rev-vdW-DF2//r2SCAN+rVV10 gives the reaction Ru(C6H6)(chd·H)* + H2 → RuH(C6H6)* + chd·H2 on Si(100)-(2×1), with one H on each dimer atom, carrying the product of Si-H* + Ru(C6H6)(chd) → Si-Ru(C6H6)(chd·H)* (supercell area of 1.18 nm²) (remark: not checked against measurements) a net reaction energy with reactants and products at infinite separation of -0.46 eV.
optB88-vdW//r2SCAN+rVV10 gives the reaction O-H* + Ru(EtCp)(dmpd) → O-Ru(dmpd)* + EtCpH (Ru(EtCp)(dmpd) = (2,4-dimethylpentadienyl)(ethylcyclopentadienyl)ruthenium) on a-MoO3 surface (4.1 OH nm⁻²) representing the native oxide of molybdenum (supercell area of 1.46 nm²) (remark: not checked against measurements; one patch of a glass that a learned potential made) an energy of the adsorbed products relative to the separated reactants of -1.14 eV, a net reaction energy with reactants and products at infinite separation of -0.07 eV and a byproduct desorption energy, E_des of 1.07 eV.
rev-vdW-DF2//r2SCAN+rVV10 predicts that the reaction HfCl4 → HfCl3* + Cl* at a full inhibitor layer of aniline (bound by aniline → C6H6N* + H*; 2.7 per nm²) on bare amorphous Al2O3 (1.11 nm² cell) (remark: not checked against measurements; one patch of a glass that a learned potential made; other bonds change too) has an energy of the adsorbed products relative to the separated reactants of 0.04 eV.
optB88-vdW//r2SCAN+rVV10 predicts that the reaction Ru(tmm)(CO)3 → Ru(tmm)(CO)2* + CO* (Ru(tmm)(CO)3 = tricarbonyl(trimethylenemethane)ruthenium) at a full inhibitor layer of butyl(dimethylamino)dimethylsilane (bound by SiMe2(nBu)(NMe2) → SiC8H20N* + ½ H2; 1.9 per nm²) on bare Ru(0001) (1.57 nm² cell) (remark: not checked against measurements; the inhibitors move aside, over an unknown barrier) has an energy of the adsorbed products relative to the separated reactants of -2.92 eV.
r2SCAN+rVV10 predicts that the reaction RuO4 → RuO3* + O* at a full inhibitor layer of 2,2,6,6-tetramethyl-3,5-heptanedione (enol) (bound by Hthd → C11H19O2* + ½ H2; 1.7 per nm²), less one molecule per cell, on clean TiN (100) facet (supercell area of 1.78 nm²) (remark: not checked against measurements; its electronic state is in doubt; other bonds change too) has an energy of the adsorbed products relative to the separated reactants of -9.04 eV.
optB88-vdW//r2SCAN+rVV10 gives the reaction AlH3(NMe3) → AlH3* + NMe3 (AlH3(NMe3) = trihydrido(trimethylamine)aluminium) on OH-terminated amorphous SiO2 (4.1 OH nm⁻²) (supercell area of 1.45 nm²) (remark: not checked against measurements; one patch of a glass that a learned potential made; the slab has a lower form) an energy of the adsorbed products relative to the separated reactants of -0.56 eV, a net reaction energy with reactants and products at infinite separation of 0.18 eV and a byproduct desorption energy, E_des of 0.74 eV.
rev-vdW-DF2//r2SCAN+rVV10 gives the reaction Mo(C6H6)(C6H6·H)* + H2 → MoH(C6H6)(C6H6·H)* + H* (with that H on an atom that held the fragment) on β-Si3N4(0001) with 6.0 OH and 6.0 NH per nm², carrying the product of O-H* + Mo(C6H6)2 → O-Mo(C6H6)(C6H6·H)* (1.50 nm² cell) (remark: not checked against measurements; a product has no bond to the surface, and might desorb; other bonds change too; the slab has a lower form) an energy of the adsorbed products relative to the separated reactants of -0.44 eV.
RPBE//r2SCAN+rVV10 gives the reaction Ru(EtCp)2 → C14H17Ru* + H* (by C-H scission; Ru(EtCp)2 = bis(ethylcyclopentadienyl)ruthenium) on clean NiSi(010) (Pnma setting, b the shortest axis) (supercell area of 1.13 nm²) (remark: not checked against measurements; the slab has a lower form) an energy of the adsorbed products relative to the separated reactants of 0.98 eV.
optB88-vdW//r2SCAN+rVV10 predicts that the reaction O-[C3H9Si]* + MoO2Cl2 → O-MoO2Cl* + [C3H9Si]Cl at a full inhibitor layer of (dimethylamino)trimethylsilane (bound by SiMe3(NMe2) + H* → SiC3H9* + C2H7N; 2.3 per nm²) on rutile SnO2(110), hydroxylated (terminal OH: 4.7 nm⁻², bridging OH: 4.7 nm⁻²) (supercell area of 1.29 nm²) (remark: not checked against measurements; sensitive to the slab's thickness) has an energy of the adsorbed products relative to the separated reactants of -0.28 eV and a net reaction energy with reactants and products at infinite separation of 0.26 eV.
r2SCAN+rVV10 gives the reaction Mo(CO)3(cht·H)* + H2 → MoH(CO)3* + cht·H2 on amorphous WO3 with 4.1 OH per nm² (a model of tungsten's native oxide), carrying the product of O-H* + Mo(cht)(CO)3 → O-Mo(CO)3(cht·H)* (supercell area of 1.46 nm²) (remark: not checked against measurements; one patch of a glass that a learned potential made; other bonds change too; the precursor's own reaction is doubtful) an energy of the adsorbed products relative to the separated reactants of -0.32 eV, a net reaction energy with reactants and products at infinite separation of 0.66 eV and a byproduct desorption energy, E_des of 0.98 eV.
r2SCAN+rVV10 predicts that the reaction [C12H28NSi]* + Mo(CO)6 → [C12H28NSi]Mo(CO)5* + CO at a full inhibitor layer of (dimethylamino)dimethyl(octyl)silane (bound by SiMe2(nOct)(NMe2) → SiC12H28N* + ½ H2; 2.6 per nm²) on Mo(110) (clean surface) (supercell area of 1.54 nm²) (remark: not checked against measurements) has an energy of the adsorbed products relative to the separated reactants of 0.34 eV and a net reaction energy with reactants and products at infinite separation of 0.51 eV.
optB88-vdW//r2SCAN+rVV10 gives the reaction PH2(tBu) → PH(tBu)* + H* (PH2(tBu) = (tert-butyl)phosphine) on Ge(100)-(2×1), with one H on each dimer atom (1.28 nm² cell) (remark: not checked against measurements) an energy of the adsorbed products relative to the separated reactants of -0.46 eV.
HSE06-D3(BJ)//r2SCAN+rVV10 gives the reaction Mo(cht)(CO)3 → Mo(cht)(CO)2* + CO (Mo(cht)(CO)3 = tricarbonyl(cycloheptatriene)molybdenum) on OH-terminated amorphous HfO2 (6.7 OH nm⁻²) (supercell area of 1.19 nm²) (remark: not checked against measurements; one patch of a glass that a learned potential made) an energy of the adsorbed products relative to the separated reactants of -0.36 eV, a net reaction energy with reactants and products at infinite separation of -0.10 eV and a byproduct desorption energy, E_des of 0.26 eV.
optB88-vdW//r2SCAN+rVV10 gives the reaction HfCp(NMe2)3 → Hf(C5H5)(NMe2)2* + NMe2* (HfCp(NMe2)3 = (cyclopentadienyl)tris(dimethylamido)hafnium) on Cu(100) (clean surface) (supercell area of 1.01 nm²) (remark: not checked against measurements) a reaction energy to the adsorbed products relative to the separated reactants (annealed surface) of -1.51 eV.
r2SCAN+rVV10 gives the reaction MoOCl4 → MoOCl3* + Cl* on clean TiC (100) facet (supercell area of 1.21 nm²) (remark: not checked against measurements) an energy of the adsorbed products relative to the separated reactants of -4.02 eV.
r2SCAN+rVV10 gives the reaction AlEt3 → AlEt2* + Et* (AlEt3 = triethylaluminium) at a full inhibitor layer of aniline (bound by aniline → C6H6N* + ½ H2; 2.7 per nm²) on W(110) (clean surface) (supercell area of 1.48 nm²) (remark: not checked against measurements) an energy of the adsorbed products relative to the separated reactants of 0.17 eV.